1. methyl-functionalized amorphous SiO₂ (model of SiOCH) with 2.8 Si-CH₃/nm² and 1.4 OH/nm², reaction OH* + ethanedithiol → C2H5S2* + H2O (ethanedithiol = 1,2-ethanedithiol), 1.45 nm² periodic slab, gas held at 10 Pa: transition-state theory on ωB97M-V//r²SCAN+rVV10 (remark: r2SCAN+rVV10 missed its lab check on sticking probabilities; a lower path may exist; one patch of a glass that a learned potential made; the slab may have a lower form; with estimated vibrations) log10 of the net rate per site in s⁻¹, ignoring competing reactions (150 °C) -13.6, log10 of the net rate per site in s⁻¹, ignoring competing reactions (250 °C) -11.1, log10 of the net rate per site in s⁻¹, ignoring competing reactions (350 °C) -9.4, log10 of the net rate per site in s⁻¹, ignoring competing reactions (450 °C) -8.1
2. a 6-atom Ti cluster on Mo(110), lowest form found, unreacted with the surface: RPBE (remark: the same calculation in r2SCAN+rVV10 missed its lab check) binding energy per atom against isolated adatoms (positive if bound) 0.35 eV, energy to detach one atom as an isolated adatom 0.43 eV, energy per atom relative to the bulk metal -0.22 eV, binding energy per atom against free atoms (positive if bound) 5.03 eV, energy to split into adsorbed clusters of 4 and 2 atoms 0.46 eV, energy to split into adsorbed clusters of 3 and 3 atoms 0.61 eV
3. Na/Al co-substituted wurtzite ZnO with cation-site fractions of 4.17% Na and 4.17% Al, zero stress, single Zn₄₄Na₂Al₂O₄₈ SQS, monodomain state: r²SCAN (remark: not checked against measurements) elastic constant C11 203 GPa, elastic constant C12 123 GPa, elastic constant C13 108 GPa, elastic constant C33 211 GPa, elastic constant C44 38 GPa
4. (0001) surface of fluorinated α-Al₂O₃, 15.3 F atoms/nm², ligand transfer F* + GeCl4 → Cl* + GeFCl3, which hands Cl to a top Al atom (originally bonded to 3 O and 3 F), surface area of 1.37 nm² per cell: r²SCAN+rVV10 (remark: this method missed its lab check on barriers; a lower path may exist; a surface atom is also pulled from its site) activation barrier (from the adsorbed state) 3.40 eV, transition-state energy (relative to the separated reactants) 3.10 eV, reverse barrier (from the adsorbed products) 0.87 eV, overall barrier (largest rise from any state to a later one, desorption included) 3.40 eV
5. B-Nb2O5 in C2/c, C on O's site, on the 8f site with 2 Nb neighbours at a mean 1.94 Å, in the growth that favours it most, with chemical potentials relative to the elements of 0 eV for C and -3.19 eV for O: r²SCAN with HSE06 band edges (remark: a lower state may be missing; an unsure finite-size correction; not checked against measurements) formation energy with Fermi level at valence band top (charge +6) -14.50 eV, formation energy with Fermi level in mid gap -2.32 eV
6. a-InGaZnO₄ model prepared by cooling at 3 K/ps, In atom (bonded to 5 O; 3.39 Å from the defect) at an O vacancy holding one H (charge -1; as H on metal; the missing O was bonded to 3 Ga; nearest metals Ga at 1.9 Å, Ga at 2.4 Å, Ga at 2.5 Å, Ga at 2.7 Å and Zn at 3.4 Å): r²SCAN (remark: such values missed their lab check, which had only other elements; a learned potential made the glass; it may ionize in a larger cell; metals trap two of the electrons, and in HSE06 such forms are almost never as stable as charge +1) quadrupole coupling C_Q of ¹¹⁵In -357 MHz, field-gradient asymmetry η 0.89
7. gaseous ZnMe(NEt2), name: (diethylamido)(methyl)zinc: ωB97X-D3(BJ) zero-point energy 4.747 eV
8. aqueous-phase Ge–O bond scission by HF + H₃O⁺ in the GeO₂ model cluster Ge(OH)₂F-OGe(OH)₃, 3 additional explicit water molecules, 1 M preassociated etchant, associative pathway: ωB97M-V/C-PCM//B3LYP-D4 (remark: this method missed its lab check; the change with temperature is unreliable) log10 of the Eyring rate per bond in s⁻¹ (80 °C, 1 mol/L of preassociated etchant) 6.2
9. a-InGaZnO (In:Ga:Zn = 1:1:2), O atom (bonded to 2 Ga and 1 Zn; 3.56 Å from the defect) at interstitial H (charge -1; as a hydroxyl; nearest metals Zn at 2.4 Å, Ga at 2.6 Å, Ga at 2.7 Å, Zn at 3.0 Å and Ga at 3.0 Å): r²SCAN (remark: not checked against measurements; a learned potential made the glass; metals trap two of the electrons, and in HSE06 such forms are almost never as stable as charge +1; without the cell's charged background, about 0.2 eV higher per unit of positive charge; with the core hole its sign may differ) initial-state O 1s binding-energy shift (relative to its element's mean in the defect-free film) 0.10 eV, initial-state O 1s binding-energy shift (relative to the same atom without the defect) 0.18 eV
10. monoclinic HfO₂ in P2₁/c, S_O defect, 3-fold Hf-coordinated O site, mean distance 2.08 Å, total magnetic moment 1 μB for q = +5 and 0 μB for q = +4: HISS (remark: it has rearranged away from the named sites; one charge is never the lowest (negative U); the same atoms are lower as another defect; an unsure charge correction; such values missed their lab check) relaxation energy (charge +5, from the geometry of charge +4) 1.32 eV, Huang Rhys factor (charge +5, from the geometry of charge +4) 30, effective phonon energy (charge +5, along the +5/+4 configuration coordinate) 38 meV, relaxation energy (charge +4, from the geometry of charge +5) 1.57 eV, Huang Rhys factor (charge +4, from the geometry of charge +5) 54, effective phonon energy (charge +4, along the +5/+4 configuration coordinate) 25 meV
11. Si in Fd-3m, ordered alloy with germanium at a site fraction x = 1/16 on the silicon sublattice, neutral Si₁₅Ge supercell, space group F-43m, uniaxial tension along [111], all other stress components relaxed: RPBE true tensile stress (at 1% tensile strain) 1.69 GPa, true tensile stress (at 2.5% tensile strain) 4.12 GPa, true tensile stress (at 5% tensile strain) 7.89 GPa, true tensile stress (at 7.5% tensile strain) 11.2 GPa, true tensile stress (at 10% tensile strain) 14.0 GPa, true tensile stress (at 12.5% tensile strain) 16.1 GPa
12. the gas-phase dissociative ionization e⁻ + RhOCl2 → RhCl2⁺ + O + 2 e⁻: PBE0-D3(BJ)//ωB97X-D3(BJ) (remark: not checked against measurements; a ground state's spin is unsure) thermochemical threshold energy at 0 K 13.37 eV
13. superlattice intrinsic stacking fault on (1 1 1) with displacement vector 1/3[-1 -1 2] in L12 Al3Lu: RPBE (remark: not checked against measurements) stacking fault energy 0.103 J/m²
14. c-BP, Naᵢ defect, q = +1, no scattering by free electrons or holes: r²SCAN + T-matrix and Boltzmann transport (remark: this method missed its lab check on dopants that give free carriers) lattice thermal conductivity at 300 K (1e17 defects/cm³) 472 W/(m K), lattice thermal conductivity at 300 K (1e18 defects/cm³) 465 W/(m K), lattice thermal conductivity at 300 K (1e19 defects/cm³) 412 W/(m K), lattice thermal conductivity at 300 K (1e20 defects/cm³) 242 W/(m K), lattice thermal conductivity at 300 K (1e21 defects/cm³) 94.3 W/(m K)
15. the Σ5 (210)[001] symmetric tilt grain boundary in diamond-cubic Ge: r²SCAN (remark: not checked against measurements) grain boundary energy 0.364 J/m², excess volume per area 0.04 Å
16. clean Ru(0001) surface, reaction PhCOOH → C7H5O2* + H* (by C-H scission; PhCOOH = benzoic acid), A = 1.01 nm² per cell: r²SCAN+rVV10 C-H distance at the transition state (a bond that the reaction breaks) 1.67 Å, lower bound on the transition state's imaginary frequency 913 cm-1
17. the reaction Ni(dmap)* + H* → Ni* + Hdmap* on Al/Ni-terminated NiAl(110), Hdmap: 1-dimethylamino-2-propanol, dmap: 1-dimethylamino-2-propoxide: RPBE//rev-vdW-DF2 activation barrier from the separately adsorbed reactants 1.86 eV
18. HCOOH(ads) → HCOO(ads) + H(ads) on Rh(111) at a C precoverage of 4.0 nm⁻², in-plane cell area 1.01 nm²: rev-vdW-DF2 (remark: this method missed its lab check on clean surfaces' barriers) activation barrier from the adsorbed reactant 0.68 eV, reverse activation barrier from the separately adsorbed products 0.89 eV
19. CHOH* dissociation into COH* + H* on ScSi(010) (Sc/Si termination, c < a < b setting): rev-vdW-DF2 (remark: this method missed its lab check) activation barrier from the adsorbed reactant 0.97 eV
20. the gas-phase reaction BCl2(NMe2) → BCl(NMe2) + Cl: a collision-limit estimate on ωB97M(2)//PBE0-D3(BJ) (remark: not checked against measurements) log10 of an upper bound on the high-pressure rate constant in s⁻¹ (200 °C) -38.1, log10 of an upper bound on the high-pressure rate constant in s⁻¹ (300 °C) -28.4, log10 of an upper bound on the high-pressure rate constant in s⁻¹ (400 °C) -21.6
21. amorphous Si3N4 with 4.3 F and 4.3 NH per nm², reaction RuO4 → RuO4* (in which the surface's N-Si bond parts), 1.16 nm² cell, gas at 10 Pa: transition-state theory on HSE06-D3(BJ)//r²SCAN+rVV10 (remark: r2SCAN+rVV10 missed its lab check on sticking probabilities; its edge-sharing tetrahedra may be unusually reactive; its electronic state is in doubt; one patch of a glass that a learned potential made; the slab has a lower form; with estimated vibrations) log10 of the rate constant of the reaction from the adsorbed state in s⁻¹ (250 °C) -3.1
22. MoP in P-6m2, suspended (0001)-oriented film, 3.02 nm in thickness,, 19-layer slab, P-terminated on both sides: PBEsol on rescaled r²SCAN geometries (remark: this method missed its lab check on elements' work functions) work function 5.49 eV
23. gaseous SiHMe(OEt), name: ethoxohydrido(methyl)silicon: binary-encounter-Bethe (BEB) theory on Hartree-Fock orbitals with an ωB97M-V threshold (remark: not checked against measurements) electron-impact ionization rate coefficient (Maxwellian electrons, kT = 2 eV) 5.4e-16 m³/s, electron-impact ionization rate coefficient (Maxwellian electrons, kT = 3 eV) 3.2e-15 m³/s, electron-impact ionization rate coefficient (Maxwellian electrons, kT = 5 eV) 1.8e-14 m³/s, electron-impact ionization rate coefficient (Maxwellian electrons, kT = 10 eV) 9e-14 m³/s
24. Sr on free-standing graphene with an O_4 divacancy (O substituting rim carbons): r²SCAN+rVV10 (remark: this method missed its lab check; the highest hop lies on one face, not in the crossing) energy relative to the free atom (at the transition state for passing through) -1.16 eV, energy relative to bulk Sr (at the transition state for passing through) 0.82 eV, energy relative to an adatom on the pristine sheet (at the transition state for passing through) 0.10 eV